Relaxed structures from a DFT study of a Si vacancy near the interface of HfO2 on Si(001)

They can include metastable forms and reference structures, such as a clean host or a free molecule. Learned potentials proposed many of the starting structures, and made any amorphous part.

A periodic cell (H4Hf39O90Si103), relaxed in r2SCAN:
236
Lattice="10.8885 0 0 0 10.8885 0 -0.3885 -0.5417 31.6355" pbc="T T T"
O 1.187 9.165 0.157
Si 5.373 10.453 0.224
O 1.302 4.098 0.251
Si 0.03 10.301 0.414
Si 2.476 2.972 0.503
Si 7.614 2.909 0.642
Si 2.34 8.11 0.647
Si 0.052 5.085 0.667
Si 6.228 4.873 0.809
Si 1.257 1.164 1.65
Si 6.576 1.095 1.702
Si 9.213 9.158 1.761
Si 3.905 9.428 1.768
Si 9.462 3.723 1.85
Si 4.148 4.053 1.853
O 7.205 5.829 1.928
Si 1.204 6.619 1.997
Si 7.464 7.586 2.468
Si 5.317 8.192 3.142
Si 8.038 10.715 3.099
Si 2.574 10.788 3.132
Si -0.038 2.424 3.165
Si 5.273 2.467 3.167
Si 8.141 5.025 3.234
Si 2.706 5.323 3.232
Si 10.708 8.04 3.221
Si 9.239 6.701 4.447
Si 9.405 1.156 4.514
Si 1.262 3.928 4.502
Si 4.044 6.726 4.533
Si 1.233 9.396 4.522
Si 3.894 1.219 4.57
Si 6.643 3.822 4.555
Si 6.648 9.487 4.575
Si 10.751 5.336 5.804
Si 5.298 -0.07 5.936
Si 8.079 2.546 5.902
Si 2.572 2.601 5.918
Si 5.344 5.304 5.889
Si 2.622 8.053 5.878
Si 7.989 8.061 5.892
Si 10.751 10.722 5.91
Si 9.434 3.971 7.211
Si 1.235 6.671 7.224
Si 1.202 1.239 7.258
Si 6.68 1.252 7.3
Si 3.946 3.973 7.269
Si 6.677 6.691 7.262
Si 3.95 9.417 7.26
Si 9.38 9.378 7.28
Si 2.583 -0.107 8.599
Si 5.32 2.629 8.644
Si 10.751 2.623 8.612
Si 2.583 5.34 8.635
Si 8.069 5.335 8.575
Si 5.295 8.044 8.614
Si 10.768 8.033 8.616
Si 8.029 -0.13 8.651
Si 3.921 1.252 9.979
Si 9.394 1.276 9.981
Si 1.215 3.97 10.003
Si 6.699 4.023 9.959
Si 3.954 6.703 10.004
Si 9.399 6.675 9.985
Si 1.239 9.425 9.962
Si 6.634 9.404 10
Si -0.101 -0.075 11.313
Si 8.051 2.68 11.323
Si 7.988 8.012 11.332
Si 2.592 8.086 11.344
Si 5.259 -0.104 11.355
Si 2.579 2.609 11.368
Si -0.131 5.341 11.381
Si 5.335 5.341 11.354
Si 6.604 1.37 12.608
Si 9.378 9.436 12.565
Si 3.962 3.979 12.703
Si 1.262 6.719 12.709
Si 1.222 1.266 12.77
Si 9.392 4.002 12.774
Si 6.651 6.675 12.786
Si 3.906 9.43 12.772
Si 8.008 -0.013 13.79
Si 10.713 8.107 13.947
Si -0.097 2.673 14.148
Si 5.295 2.652 14.119
Si 2.668 5.364 14.075
Si 5.248 8.037 14.126
Si 2.568 -0.078 14.183
Si 8.02 5.321 14.19
Si 6.695 9.557 15.148
Si 9.258 1.275 15.275
Si 9.477 6.736 15.399
Si 1.133 9.386 15.431
Si 1.323 4.059 15.503
Si 3.976 1.277 15.56
Si 6.61 3.991 15.601
Si 3.938 6.683 15.62
Si 8.13 8.319 16.438
Si 1.998 7.578 16.646
Si 10.336 10.577 16.562
Si 5.571 -0.033 16.741
Si 0.342 5.837 16.703
Si 7.71 2.261 16.763
Si 2.921 2.947 16.884
Si 5.155 5.184 17.104
O 9.189 9.465 17.212
O 6.67 1.075 17.321
O 6.998 7.64 17.35
O 4.042 3.997 17.585
H 8.422 2.8 17.949
O 10.565 0.44 18.017
O 5.01 9.895 17.971
H 2.184 7.996 18.054
O -0.033 5.416 18.22
O 2.331 2.341 18.286
O 5.724 5.761 18.535
Hf 5.957 8.031 19.019
Hf 9.189 10.275 19.308
O 7.677 9.032 19.412
Hf 0.959 1.436 19.454
O 1.648 10.338 19.541
O 3.891 7.943 19.576
Hf 3.657 10.048 19.704
O 10.536 2.875 19.787
O 8.052 0.945 19.906
O 4.296 1.117 19.927
O 8.558 6.196 19.861
Hf 10.09 4.898 19.968
O 5.939 3.063 20.054
Hf 3.899 3.228 20.18
O 10.072 8.798 20.321
O 2.446 4.621 20.472
Hf 6.804 5.007 20.452
O 5.456 9.791 20.644
O 8.473 3.822 20.663
O 6.489 7.174 20.747
O 10.454 0.426 20.784
Hf 6.208 0.97 20.785
O 4.781 5.13 21.047
O 2.052 2.03 21.063
Hf 3.293 6.688 21.131
Hf 8.346 7.9 21.186
Hf 9.179 2.058 21.393
O 0.314 5.334 21.549
Hf 0.822 9.644 21.481
O 1.479 7.708 21.575
O 2.913 10.125 21.632
O 7.602 9.935 21.899
O 7.279 2.002 22.213
O 3.996 2.972 22.23
Hf 1.647 3.881 22.286
O 4.396 7.723 22.332
O 9.105 6.408 22.439
O 6.866 4.995 22.514
O 5.202 0.55 22.639
O -0.249 2.898 22.561
Hf 3.163 0.934 22.722
Hf 5.671 9.174 22.755
O 2.977 5.539 22.916
O 10.162 8.802 22.879
Hf 0.127 6.824 23.004
Hf 4.955 4.639 23.193
O 1.027 -0.156 23.26
O 7.381 8.015 23.271
O 9.202 0.832 23.417
O 2.021 2.326 23.689
Hf 8.59 9.821 23.73
Hf 7.805 6.065 24.046
Hf 0.18 1.577 24.1
Hf 6.741 1.555 24.123
O 0.835 5.125 24.085
O 1.606 7.811 24.342
O 3.266 -0.223 24.448
O 5.861 3.314 24.442
O 6.63 10.421 24.412
O 5.712 6.044 24.548
O 4.95 8.61 24.783
O 9.898 6.724 24.86
O 3.597 4.347 24.985
Hf 2.57 6.109 24.983
Hf 1.582 9.667 25.24
O 8.511 4.487 25.276
O 5.094 1.356 25.562
O 0.263 2.961 25.569
O 8.762 9.671 25.731
O 0.691 0.504 25.801
O 7.95 1.604 25.783
Hf 10.511 4.9 25.808
O 7.621 7.084 25.894
Hf 4.702 10.318 25.883
Hf 5.66 7.306 26.143
Hf 4.406 3.111 26.214
O 1.409 5.778 26.592
O 3.692 6.821 26.551
Hf 9.38 7.837 26.598
O 0.273 8.833 26.691
O 2.961 9.592 26.755
Hf 7.781 3.363 26.924
O 5.864 4.207 27.026
O 6.097 9.243 27.077
Hf 7.963 -0.073 27.339
Hf 0.44 1.902 27.374
O 2.676 2.828 27.376
O 9.773 3.45 27.401
O 9.887 6.069 27.552
O 4.432 0.42 27.944
O 9.762 0.604 27.874
O 7.019 1.748 28.024
Hf 2.458 6.789 28.245
O 8.88 8.965 28.236
O 6.23 6.794 28.318
O 1.364 0.32 28.532
Hf -0.14 9.788 28.696
O 7.844 4.365 28.793
Hf 3.01 10.065 28.789
O 3.766 5.375 28.897
O 4.08 8.329 28.948
Hf 10.185 4.693 29.047
O 1.528 8.565 28.999
O 0.6 3.051 29.074
Hf 5.895 4.909 29.078
O 6.902 -0.418 29.174
Hf 2.591 3.663 29.206
O 1.267 5.436 29.212
Hf 6.043 8.593 29.17
Hf 5.6 1.192 29.323
O 4.861 3.067 29.263
O 4.323 -0.184 30.513
O 10.158 10.207 30.544
O 2.748 2.276 30.669
H 7.417 2.109 30.788
O 9.822 5.069 30.955
O 5.848 5.177 31.078
H 2.589 6.939 31.089
O 5.91 8.755 31.176

A periodic cell (H4Hf39O90Si103), relaxed in r2SCAN:
236
Lattice="10.8885 0 0 0 10.8885 0 -0.3885 -0.5417 31.6355" pbc="T T T"
O 1.18 9.246 0.141
O 1.21 4.099 0.301
Si 0.068 10.428 0.387
Si 5.176 10.777 0.43
Si 2.423 3.023 0.552
Si 7.292 8.461 0.591
Si 7.539 2.923 0.682
Si 10.865 5.117 0.668
Si 2.303 8.17 0.654
Si 6.149 4.834 0.975
Si 1.217 1.241 1.665
Si 9.222 9.418 1.706
Si 3.83 9.476 1.833
Si 6.463 1.262 1.878
Si 9.32 3.862 1.876
Si 4.042 4.084 1.914
Si 1.112 6.684 1.971
Si 5.501 8.145 2.815
Si 7.755 5.234 2.959
Si 7.984 -0.053 3.128
Si 10.759 2.532 3.141
Si 2.618 5.406 3.239
Si 10.535 8.061 3.167
Si 2.466 10.82 3.176
Si 5.148 2.573 3.305
Si 9.133 6.652 4.41
Si 4.077 6.815 4.386
Si 6.612 9.453 4.446
Si 9.359 1.256 4.522
Si 6.597 3.937 4.55
Si 1.192 3.981 4.491
Si 1.089 9.421 4.491
Si 3.793 1.228 4.612
Si 10.627 5.346 5.77
Si 2.579 8.09 5.773
Si 7.922 8.075 5.84
Si 2.484 2.645 5.933
Si 7.994 2.612 5.888
Si 5.265 5.379 5.854
Si 5.242 10.767 5.866
Si 10.671 10.775 5.903
Si 1.166 6.708 7.136
Si 6.608 1.251 7.236
Si 3.884 4.022 7.24
Si 9.343 3.999 7.22
Si 6.601 6.733 7.239
Si 3.874 9.429 7.222
Si 9.301 9.409 7.238
Si 1.128 1.271 7.263
Si 2.527 -0.083 8.577
Si 7.956 -0.106 8.62
Si 5.256 2.642 8.594
Si 10.68 2.651 8.611
Si 2.499 5.368 8.59
Si 7.99 5.377 8.567
Si 5.223 8.074 8.597
Si 10.71 8.066 8.564
Si 6.635 4.03 9.931
Si 1.181 9.444 9.935
Si 3.868 1.276 9.956
Si 9.325 1.29 9.964
Si 1.156 3.997 9.986
Si 3.88 6.721 9.974
Si 9.35 6.705 9.958
Si 6.569 9.431 9.981
Si 5.207 -0.077 11.342
Si 10.731 -0.058 11.294
Si 2.525 2.631 11.348
Si 7.991 2.699 11.308
Si 5.268 5.35 11.324
Si 7.937 8.04 11.308
Si 2.534 8.105 11.326
Si 10.703 5.366 11.364
Si 6.561 1.383 12.603
Si 9.33 9.45 12.555
Si 3.913 3.988 12.692
Si 1.217 6.73 12.698
Si 1.174 1.28 12.752
Si 9.345 4.016 12.758
Si 6.601 6.685 12.755
Si 3.859 9.445 12.754
Si 7.97 0.003 13.79
Si 10.669 8.115 13.938
Si -0.139 2.688 14.137
Si 5.252 2.662 14.111
Si 2.628 5.375 14.068
Si 5.208 8.048 14.107
Si 2.525 -0.066 14.168
Si 7.975 5.336 14.171
Si 6.664 9.557 15.142
Si 9.231 1.283 15.28
Si 9.445 6.737 15.395
Si 1.098 9.39 15.416
Si 1.294 4.058 15.498
Si 3.945 1.273 15.55
Si 6.577 3.998 15.587
Si 3.909 6.688 15.612
Si 8.106 8.325 16.435
Si 1.97 7.584 16.639
Si 10.316 10.581 16.566
Si 5.543 -0.037 16.742
Si 0.317 5.834 16.705
Si 7.676 2.27 16.76
Si 2.9 2.939 16.882
Si 5.134 5.185 17.104
O 9.167 9.468 17.209
O 6.634 1.085 17.31
O 6.98 7.644 17.351
O 4.021 3.995 17.564
H 8.378 2.816 17.949
O 10.578 0.414 18.029
H 2.168 8.009 18.044
O 5.001 9.89 17.977
O -0.036 5.399 18.223
O 2.328 2.309 18.278
O 5.716 5.746 18.534
Hf 5.969 8.006 19.046
Hf 9.214 10.241 19.327
O 7.705 8.993 19.43
Hf 0.988 1.405 19.476
O 3.904 7.914 19.594
O 1.671 10.308 19.563
Hf 3.68 10.022 19.725
O 10.564 2.844 19.807
O 8.079 0.911 19.92
O 8.582 6.158 19.88
O 4.329 1.086 19.955
Hf 10.118 4.865 19.987
O 5.973 3.031 20.075
Hf 3.937 3.193 20.228
O 10.099 8.763 20.34
O 2.48 4.588 20.499
Hf 6.833 4.969 20.476
O 8.507 3.79 20.693
O 5.486 9.749 20.653
O 10.481 0.391 20.805
Hf 6.242 0.921 20.813
O 6.514 7.133 20.757
O 2.085 1.998 21.081
O 4.813 5.092 21.074
Hf 3.325 6.651 21.154
Hf 8.371 7.864 21.203
Hf 9.212 2.023 21.419
Hf 0.852 9.608 21.506
O 0.343 5.295 21.57
O 1.512 7.672 21.597
O 2.945 10.089 21.655
O 7.629 9.907 21.921
O 7.315 1.96 22.238
O 4.034 2.93 22.264
Hf 1.675 3.843 22.315
O 4.43 7.685 22.355
O 6.901 4.96 22.533
O 9.142 6.377 22.457
O -0.215 2.852 22.591
O 5.238 0.5 22.666
Hf 3.199 0.886 22.762
Hf 5.7 9.135 22.793
O 3.014 5.502 22.943
O 10.2 8.768 22.898
Hf 0.164 6.788 23.026
Hf 4.995 4.604 23.227
O 1.084 -0.198 23.288
O 7.414 7.977 23.28
O 9.243 0.789 23.444
O 2.056 2.288 23.713
Hf 8.626 9.781 23.753
Hf 0.222 1.525 24.131
O 0.873 5.082 24.107
Hf 7.846 6.027 24.068
Hf 6.784 1.519 24.157
O 1.648 7.777 24.369
O 6.677 10.382 24.447
O 3.333 -0.254 24.496
O 5.897 3.274 24.465
O 5.761 5.998 24.582
O 4.995 8.576 24.812
O 9.949 6.68 24.878
O 3.641 4.316 25.02
Hf 2.609 6.071 25.009
O 8.545 4.445 25.299
Hf 1.673 9.625 25.285
O 5.149 1.317 25.6
O 0.302 2.908 25.598
O 0.771 0.455 25.826
O 7.982 1.563 25.816
Hf 10.54 4.844 25.825
O 8.836 9.637 25.752
O 7.679 7.064 25.893
Hf 4.801 10.27 25.931
Hf 4.444 3.067 26.249
Hf 5.716 7.259 26.189
O 1.446 5.719 26.618
O 3.712 6.809 26.578
Hf 9.438 7.8 26.609
O 0.348 8.781 26.737
O 3.063 9.526 26.807
Hf 7.809 3.316 26.961
O 5.899 4.136 27.082
O 6.219 9.191 27.113
Hf 8.021 -0.145 27.389
Hf 0.504 1.855 27.406
O 2.709 2.773 27.399
O 9.802 3.4 27.42
O 9.922 6.023 27.56
O 9.846 0.533 27.876
O 4.526 0.377 27.977
O 7.135 1.685 28.092
O 6.181 6.716 28.219
Hf 2.466 6.718 28.252
O 8.943 8.916 28.264
O 1.457 0.267 28.569
Hf -0.044 9.747 28.707
O 7.873 4.33 28.836
Hf 3.135 10.006 28.833
O 3.792 5.346 28.928
O 1.646 8.51 29.024
O 0.632 3.017 29.093
Hf 10.191 4.655 29.056
Hf 2.625 3.635 29.224
Hf 5.935 4.899 29.167
O 1.287 5.396 29.233
O 4.297 8.388 29.21
O 6.95 -0.493 29.255
O 4.905 3.028 29.275
Hf 6.285 8.457 29.288
Hf 5.678 1.172 29.356
O 10.181 10.282 30.515
O 4.303 -0.023 30.608
O 2.74 2.345 30.744
O 7.206 7.293 30.757
H 7.326 1.992 30.852
O 9.804 5.102 30.936
H 2.579 6.968 31.131
O 5.73 5.058 31.184
O 5.94 9.14 31.562

A periodic cell (H4Hf39O90Si103, charge -2), relaxed in r2SCAN:
236
Lattice="10.8885 0 0 0 10.8885 0 -0.3885 -0.5417 31.6355" pbc="T T T"
O 1.138 9.229 0.094
O 1.134 4.093 0.268
Si 10.831 10.33 0.432
Si 5.143 10.721 0.398
Si 2.307 2.968 0.561
Si 7.289 3.161 0.613
Si 5.527 4.892 0.575
Si 10.844 5.173 0.657
Si 2.273 8.2 0.675
Si 6.702 6.871 1.157
Si 1.076 1.22 1.647
Si 9.084 9.182 1.607
Si 6.447 1.306 1.767
Si 9.187 4 1.794
Si 3.759 9.534 1.864
Si 3.848 4.011 1.969
Si 1.083 6.723 2
Si 5.339 8.105 2.869
Si 7.922 5.593 2.955
Si 7.982 10.795 2.969
Si 10.617 2.594 3.064
Si 2.426 0.024 3.185
Si 10.569 8.191 3.166
Si 5.181 2.623 3.261
Si 2.537 5.425 3.276
Si 9.261 1.271 4.441
Si 6.605 4.135 4.406
Si 3.973 6.842 4.442
Si 6.592 9.478 4.365
Si 1.101 3.992 4.472
Si 9.277 6.773 4.497
Si 1.095 9.501 4.517
Si 3.811 1.298 4.592
Si 5.24 -0.091 5.823
Si 7.951 2.72 5.777
Si 5.245 5.434 5.838
Si 10.654 5.393 5.827
Si 2.542 8.155 5.815
Si 7.917 8.152 5.82
Si 10.625 -0.031 5.867
Si 2.459 2.69 5.898
Si 1.104 1.323 7.237
Si 6.589 1.336 7.166
Si 9.308 4.039 7.196
Si 3.86 4.072 7.214
Si 1.165 6.765 7.179
Si 6.592 6.796 7.213
Si 3.876 9.484 7.219
Si 9.278 9.488 7.225
Si 7.967 5.427 8.546
Si 2.508 -0.031 8.557
Si 7.936 -0.016 8.585
Si 5.23 2.687 8.562
Si 10.661 2.703 8.59
Si 2.507 5.424 8.599
Si 5.221 8.128 8.59
Si 10.678 8.128 8.56
Si 3.85 1.326 9.939
Si 6.612 4.077 9.908
Si 9.326 6.756 9.947
Si 1.166 9.495 9.923
Si 9.315 1.345 9.952
Si 1.141 4.049 9.971
Si 3.886 6.774 9.975
Si 6.563 9.501 9.958
Si 5.192 -0.026 11.328
Si 10.717 -0.01 11.284
Si 2.51 2.681 11.336
Si 7.977 2.752 11.29
Si 5.264 5.396 11.32
Si 7.923 8.1 11.295
Si 2.522 8.154 11.314
Si 10.689 5.418 11.351
Si 6.555 1.429 12.59
Si 9.324 9.495 12.552
Si 1.162 1.326 12.743
Si 3.903 4.035 12.682
Si 9.331 4.064 12.745
Si 6.595 6.736 12.748
Si 1.206 6.778 12.686
Si 3.848 9.491 12.743
Si 7.963 0.048 13.786
Si 10.66 8.154 13.938
Si -0.153 2.733 14.127
Si 5.247 2.705 14.097
Si 2.619 5.422 14.057
Si 5.196 8.093 14.102
Si 2.513 -0.025 14.158
Si 7.97 5.385 14.166
Si 6.661 9.596 15.136
Si 9.228 1.321 15.282
Si 9.441 6.774 15.402
Si 1.092 9.428 15.415
Si 3.943 1.312 15.529
Si 1.288 4.102 15.482
Si 6.569 4.041 15.58
Si 3.904 6.725 15.608
Si 8.093 8.359 16.438
Si 10.31 -0.275 16.573
Si 1.967 7.621 16.639
Si 5.535 0 16.734
Si 0.316 5.864 16.714
Si 7.668 2.31 16.754
Si 2.89 2.968 16.858
Si 5.125 5.218 17.109
O 9.16 9.499 17.201
O 6.621 1.129 17.296
O 6.962 7.677 17.343
O 4.008 4.024 17.536
H 8.364 2.854 17.948
O 10.583 0.423 18.038
H 2.18 8.046 18.043
O 4.993 9.924 17.957
O 2.288 2.303 18.214
O -0.022 5.409 18.227
O 5.709 5.768 18.537
Hf 6 8.015 19.084
O 7.757 8.968 19.424
Hf 9.24 10.239 19.351
Hf 1.021 1.411 19.484
O 3.932 7.926 19.605
O 1.702 10.316 19.552
Hf 3.712 10.041 19.73
O 10.584 2.841 19.802
O 8.104 0.91 19.924
O 4.356 1.112 19.945
O 8.614 6.144 19.897
Hf 10.15 4.858 20.006
O 6.02 3.041 20.105
Hf 3.984 3.22 20.295
O 10.146 8.755 20.342
O 2.524 4.612 20.513
Hf 6.882 4.974 20.534
O 5.54 9.761 20.62
O 8.55 3.786 20.735
O 10.515 0.387 20.812
Hf 6.267 0.943 20.825
O 6.56 7.139 20.784
O 2.119 2.024 21.073
O 4.861 5.097 21.11
Hf 3.366 6.653 21.176
Hf 8.427 7.869 21.246
Hf 9.252 2.009 21.446
Hf 0.887 9.6 21.517
O 0.378 5.292 21.582
O 1.553 7.665 21.601
O 2.974 10.097 21.649
O 7.712 9.855 21.902
O 7.364 1.934 22.258
O 4.058 2.944 22.297
Hf 1.71 3.847 22.346
O 4.47 7.698 22.358
O 9.181 6.37 22.49
O 5.254 0.488 22.638
O -0.18 2.85 22.601
O 6.953 4.978 22.567
Hf 3.229 0.887 22.781
Hf 5.756 9.137 22.81
O 10.241 8.756 22.898
O 3.057 5.493 22.974
Hf 0.208 6.779 23.051
O 1.119 -0.194 23.281
Hf 5.054 4.621 23.305
O 7.474 7.976 23.331
O 9.297 0.787 23.455
O 2.078 2.3 23.72
Hf 8.666 9.782 23.784
O 0.915 5.06 24.125
Hf 7.902 6.008 24.137
Hf 0.259 1.519 24.16
Hf 6.865 1.561 24.22
O 5.976 3.294 24.428
O 1.683 7.767 24.354
O 6.746 10.424 24.379
O 3.367 -0.206 24.495
O 5.828 6.05 24.613
O 5.049 8.63 24.77
O 10.002 6.657 24.903
Hf 2.673 6.067 25.02
O 3.733 4.336 25.135
Hf 1.712 9.611 25.293
O 8.625 4.423 25.375
O 0.309 2.886 25.631
O 5.209 1.394 25.691
O 0.84 0.456 25.834
O 8.049 1.566 25.846
O 8.891 9.584 25.768
Hf -0.294 4.817 25.862
Hf 4.83 10.329 25.932
O 7.753 7.03 25.967
Hf 5.809 7.373 26.217
Hf 4.484 3.102 26.472
O 3.771 6.955 26.482
O 1.515 5.745 26.634
Hf 9.546 7.769 26.639
O 0.41 8.783 26.707
O 3.095 9.532 26.784
O 6.34 9.295 26.917
O 6.117 4.167 27.017
Hf 7.939 3.221 27.098
O 2.668 2.658 27.403
Hf 8.045 -0.331 27.471
Hf 0.605 1.833 27.452
O 9.928 3.438 27.533
O 10.045 6.016 27.627
O 9.921 0.479 27.885
O 4.603 0.211 27.971
O 7.267 1.505 28.185
Hf 2.628 6.712 28.19
O 3.898 5.119 28.303
O 6.246 6.747 28.318
O 9.046 8.866 28.299
O 1.523 0.237 28.63
O 4.886 2.792 28.806
Hf -0.005 9.749 28.789
Hf 3.153 9.935 28.837
O 7.803 4.174 28.953
Hf 5.939 4.869 29.019
O 1.658 8.465 28.986
O 0.801 3.009 29.145
Hf 10.517 4.696 29.118
O 4.227 8.194 29.184
Hf 2.835 3.576 29.28
O 1.562 5.388 29.333
O 6.869 10.128 29.316
Hf 5.73 1.013 29.355
Hf 6.157 8.232 29.793
O 4.233 -0.083 30.558
O 10.134 10.28 30.551
O 4.608 4.549 30.658
H 7.188 2.181 30.808
O 2.78 2.291 30.832
O 9.895 5.229 30.893
O 6.581 6.622 31.13
H 2.608 6.997 31.191
O 5.756 8.999 31.592

A periodic cell (H4Hf39O90Si103, charge -1, net moment 1 μB), relaxed in r2SCAN:
236
Lattice="10.8885 0 0 0 10.8885 0 -0.3885 -0.5417 31.6355" pbc="T T T"
O 1.21 9.14 0.253
Si 5.315 10.611 0.272
O 1.212 4.038 0.369
Si 10.857 10.188 0.428
Si 2.46 2.994 0.518
Si 6.019 4.997 0.706
Si 0.03 5.118 0.699
Si 2.386 8.102 0.719
Si 7.553 3.113 0.766
Si 1.192 1.146 1.644
Si 6.551 1.223 1.744
Si 7.11 6.976 1.796
Si 9.073 8.992 1.778
Si 3.958 9.427 1.83
Si 4.085 4.061 1.919
Si 9.366 3.946 1.978
Si 1.197 6.63 2.048
Si 10.785 2.49 3.145
Si 5.415 8.061 3.11
Si 7.988 10.702 3.055
Si 5.275 2.548 3.241
Si 2.561 10.792 3.15
Si 2.663 5.32 3.296
Si 8.091 5.408 3.305
Si 10.657 8.019 3.27
Si 9.365 1.169 4.47
Si 1.235 3.909 4.534
Si 6.66 3.973 4.544
Si 4.025 6.738 4.545
Si 1.187 9.431 4.523
Si 6.656 9.447 4.538
Si 3.893 1.231 4.583
Si 9.418 6.682 4.713
Si 2.568 2.599 5.949
Si 8.041 2.58 5.861
Si 5.314 5.334 5.929
Si 2.593 8.073 5.875
Si 8.006 8.091 5.942
Si 5.291 10.775 5.916
Si 10.717 10.763 5.908
Si 10.807 5.281 5.953
Si 1.176 1.254 7.27
Si 6.656 1.264 7.262
Si 9.385 3.945 7.251
Si 3.928 3.989 7.29
Si 1.254 6.697 7.275
Si 6.653 6.72 7.279
Si 3.921 9.427 7.263
Si 9.365 9.434 7.304
Si 2.56 -0.099 8.611
Si 5.301 2.624 8.642
Si 10.732 2.619 8.647
Si 8.036 5.345 8.596
Si 5.273 8.065 8.634
Si 10.745 8.056 8.635
Si 8.002 -0.09 8.664
Si 2.586 5.347 8.68
Si 3.895 1.266 9.982
Si 9.368 1.289 10.006
Si 1.188 3.987 10.02
Si 6.667 4.025 9.962
Si 3.943 6.721 10.026
Si 9.371 6.691 9.991
Si 1.215 9.442 9.975
Si 6.607 9.434 10.006
Si -0.127 -0.069 11.334
Si 8.024 2.696 11.339
Si 7.961 8.032 11.343
Si 5.231 -0.089 11.372
Si 2.554 2.618 11.383
Si 5.316 5.346 11.369
Si 10.727 5.356 11.398
Si 2.567 8.098 11.357
Si 6.581 1.382 12.613
Si 9.355 9.442 12.58
Si 3.938 3.99 12.705
Si 1.234 6.733 12.712
Si 1.194 1.273 12.779
Si 9.359 4.016 12.783
Si 6.629 6.686 12.791
Si 3.876 9.441 12.777
Si 7.988 -0.001 13.811
Si 10.689 8.112 13.972
Si 5.277 2.661 14.124
Si 2.641 5.377 14.074
Si 5.219 8.044 14.133
Si 2.536 -0.078 14.194
Si -0.132 2.679 14.154
Si 7.992 5.331 14.205
Si 6.664 9.564 15.144
Si 9.238 1.283 15.299
Si 9.448 6.739 15.411
Si 3.954 1.282 15.533
Si 1.289 4.069 15.475
Si 1.105 9.394 15.453
Si 6.581 4 15.605
Si 3.907 6.689 15.615
Si 8.085 8.317 16.461
Si 10.297 10.569 16.599
Si 5.538 -0.029 16.745
Si 0.322 5.835 16.717
Si 1.978 7.582 16.659
Si 7.683 2.275 16.781
Si 2.873 2.934 16.853
Si 5.108 5.18 17.107
O 9.149 9.453 17.194
O 6.632 1.09 17.294
O 6.919 7.61 17.293
O 3.988 3.988 17.52
O 4.969 9.889 17.932
O 10.52 0.407 18.047
H 8.386 2.818 17.967
H 2.19 7.983 18.065
O 2.229 2.274 18.177
O -0.031 5.384 18.214
O 5.666 5.75 18.524
Hf 5.944 8 19.041
O 7.691 8.965 19.338
Hf 9.156 10.261 19.373
Hf 0.959 1.419 19.479
O 1.656 10.322 19.528
O 3.89 7.934 19.566
Hf 3.662 10.048 19.725
O 10.528 2.853 19.761
O 8.553 6.144 19.819
O 8.036 0.969 19.873
O 4.308 1.117 19.875
O 5.963 3.051 20.042
Hf 10.087 4.869 19.988
Hf 3.927 3.224 20.273
O 10.101 8.759 20.294
O 2.468 4.609 20.468
Hf 6.825 4.975 20.496
O 5.504 9.779 20.592
O 8.492 3.798 20.703
O 6.506 7.138 20.734
O 10.453 0.403 20.795
Hf 6.206 0.979 20.782
O 2.074 2.031 21.044
O 4.804 5.095 21.076
Hf 3.321 6.662 21.153
Hf 8.373 7.88 21.183
Hf 9.181 2.025 21.423
O 0.333 5.332 21.532
Hf 0.839 9.61 21.485
O 1.519 7.685 21.566
O 2.933 10.11 21.632
O 7.767 9.898 21.769
O 7.279 1.967 22.221
O 4.032 2.925 22.263
Hf 1.639 3.88 22.304
O 4.424 7.726 22.301
O 9.129 6.388 22.415
O -0.245 2.888 22.541
O 6.897 4.952 22.523
O 5.179 0.492 22.604
Hf 5.701 9.181 22.732
Hf 3.154 0.909 22.772
O 3.009 5.497 22.933
O 10.216 8.776 22.851
Hf 0.16 6.815 23.012
O 1.053 -0.157 23.231
O 7.414 8.023 23.215
Hf 4.992 4.601 23.272
O 9.22 0.849 23.405
O 2.01 2.349 23.674
Hf 8.637 9.816 23.712
Hf 7.854 6.04 24.044
Hf 0.19 1.562 24.111
O 0.852 5.094 24.063
Hf 6.827 1.566 24.187
O 1.614 7.804 24.331
O 6.748 10.44 24.265
O 3.219 -0.09 24.535
O 5.92 3.303 24.451
O 5.745 6.094 24.475
O 4.904 8.78 24.659
O 9.941 6.709 24.841
Hf 2.602 6.077 24.991
O 3.698 4.371 25.114
O 8.552 4.483 25.279
Hf 1.595 9.643 25.281
O 0.227 2.935 25.544
O 5.2 1.386 25.683
O 8.852 9.677 25.696
O 0.682 0.479 25.799
O 8.007 1.591 25.822
Hf 10.545 4.884 25.809
O 7.665 7.14 25.79
Hf 4.675 10.376 25.945
Hf 5.69 7.439 26.002
Hf 4.487 3.122 26.438
O 3.679 6.977 26.436
O 1.451 5.746 26.586
Hf 9.398 7.83 26.579
O 0.303 8.816 26.722
O 2.956 9.569 26.788
O 6.226 9.372 26.891
Hf 7.85 3.352 26.993
O 6.046 4.261 27.009
O 2.502 2.786 27.281
Hf 7.949 -0.134 27.371
Hf 0.495 1.905 27.389
O 9.869 3.482 27.414
O 9.929 6.08 27.536
O 9.796 0.562 27.9
O 6.029 6.897 27.896
O 4.458 0.274 27.961
O 7.109 1.733 28.104
Hf 2.55 6.792 28.199
O 8.878 8.936 28.221
O 1.396 0.289 28.59
O 4.644 2.852 28.644
O 3.833 5.338 28.689
Hf -0.117 9.772 28.684
O 7.965 4.394 28.816
Hf 3.042 9.988 28.857
O 1.554 8.53 29.029
O 0.63 3.05 29.129
Hf 2.651 3.661 29.12
Hf 10.255 4.721 29.056
Hf 6.095 5.224 29.055
O 4.133 8.287 29.09
O 6.846 -0.48 29.183
O 1.345 5.452 29.203
Hf 5.588 1.177 29.274
Hf 6.181 8.384 29.347
O 6.783 6.713 30.202
O 4.234 -0.055 30.586
O 10.118 10.076 30.564
O 2.822 2.435 30.73
O 5.269 4.48 30.785
H 7.423 2.289 30.931
O 9.881 5.123 30.974
H 2.622 6.891 31.183
O 5.912 8.952 31.341
